Formula  Space group  System  Theory  Lattice heat conductivity [W/m·K]  kL (no isotope scattering) [W/m·K]  Polycrystalline lattice thermal conductivity (100 nm grain size) [W/m·K]  Lattice thermal diffusivity [mm²/s]  Isochoric volumetric heat capacity [MJ/(m³ K)]  Anharmonic linewidth/frequency (heat-capacity-weighted, %)
Ge2V2O7  C2/c, #15  at 600 kelvin  r2SCAN+U  2.9  2.9  2.3  1.0  2.94  4.9